Task: estimate the scalar-relativistic r²SCAN result for a single gas-phase pair of neutral W and Tl atoms (lowest electronic state found, spin-unrestricted) (remark: spin-contaminated, so the true ground state's may differ).
Answer: net number of unpaired spins (1 Å apart) 1, net number of unpaired spins (1.5 Å apart) 3, net number of unpaired spins (1.6 Å apart) 3, net number of unpaired spins (1.8 Å apart) 3 and net number of unpaired spins (2.2 Å apart) 5

Q: What does scalar-relativistic r²SCAN give for a single gas-phase pair of neutral N and Si atoms (lowest electronic state found, spin-unrestricted) (remark: the basis may hold a barely bound electron too tightly)?
A: The net number of unpaired spins (0.15 Å apart) is 1.

Q: What does scalar-relativistic LDA give for a single gas-phase pair of neutral Cl and Nb atoms (lowest electronic state found, spin-unrestricted) (remark: unlike r2SCAN's)?
A: The net number of unpaired spins (0.35 Å apart) is 2, the net number of unpaired spins (1.1 Å apart) is 0.00, the net number of unpaired spins (1.3 Å apart) is 2, the net number of unpaired spins (1.4 Å apart) is 2, the net number of unpaired spins (1.5 Å apart) is 2 and the net number of unpaired spins (1.6 Å apart) is 2.

Q: What does scalar-relativistic r²SCAN give for an isolated pair of neutral Mo and Tl atoms (lowest electronic state found, spin-unrestricted)?
A: The net number of unpaired spins (0.4 Å apart) is 3, the net number of unpaired spins (0.45 Å apart) is 5, the net number of unpaired spins (0.5 Å apart) is 1, the net number of unpaired spins (0.6 Å apart) is 1, the net number of unpaired spins (0.7 Å apart) is 1 and the net number of unpaired spins (0.8 Å apart) is 1.

Q: What does scalar-relativistic r²SCAN give for a single gas-phase pair of neutral Al and K atoms (lowest electronic state found, spin-unrestricted)?
A: The net number of unpaired spins (0.125 Å apart) is 0.00, the net number of unpaired spins (0.15 Å apart) is 2, the net number of unpaired spins (0.2 Å apart) is 0.00, the net number of unpaired spins (0.25 Å apart) is 0.00, the net number of unpaired spins (0.3 Å apart) is 0.00 and the net number of unpaired spins (0.35 Å apart) is 0.00.

Q: What does scalar-relativistic r²SCAN give for an isolated pair of neutral Kr and La atoms (lowest electronic state found, spin-unrestricted) (remark: spin-contaminated, so the true ground state's may differ)?
A: The net number of unpaired spins (2.4 Å apart) is 1, the net number of unpaired spins (2.6 Å apart) is 1 and the net number of unpaired spins (2.8 Å apart) is 1.

Task: estimate the scalar-relativistic MP2 result for a single gas-phase pair of neutral As and Cs atoms (lowest electronic state found, spin-unrestricted) (remark: unlike r2SCAN's).
Answer: net number of unpaired spins (0.7 Å apart) 0.00

Task: estimate the scalar-relativistic r²SCAN result for a single gas-phase pair of neutral Al and As atoms (lowest electronic state found, spin-unrestricted).
Answer: net number of unpaired spins (1.8 Å apart) 0.00, net number of unpaired spins (2 Å apart) 2 and net number of unpaired spins (2.2 Å apart) 2

Q: What does scalar-relativistic ωB97M-V give for a single gas-phase pair of neutral Cl and Te atoms (lowest electronic state found, spin-unrestricted) (remark: unlike r2SCAN's)?
A: The net number of unpaired spins (0.3 Å apart) is 1.

Q: What does scalar-relativistic Hartree-Fock give for a single gas-phase pair of neutral C and Y atoms (lowest electronic state found, spin-unrestricted) (remark: unlike r2SCAN's)?
A: The net number of unpaired spins (0.4 Å apart) is 3.

Task: estimate the scalar-relativistic PBE0 result for an isolated pair of neutral Ta atoms (lowest electronic state found, spin-unrestricted) (remark: unlike r2SCAN's).
Answer: net number of unpaired spins (0.45 Å apart) 4, net number of unpaired spins (1.8 Å apart) 2 and net number of unpaired spins (2 Å apart) 2

Task: estimate the scalar-relativistic CCSD(T) result for an isolated pair of neutral Ba and Hf atoms (lowest electronic state found, spin-unrestricted) (remark: unlike r2SCAN's).
Answer: net number of unpaired spins (0.7 Å apart) 2, net number of unpaired spins (2 Å apart) 0.00, net number of unpaired spins (2.2 Å apart) 0.00, net number of unpaired spins (2.4 Å apart) 0.00 and net number of unpaired spins (2.6 Å apart) 0.00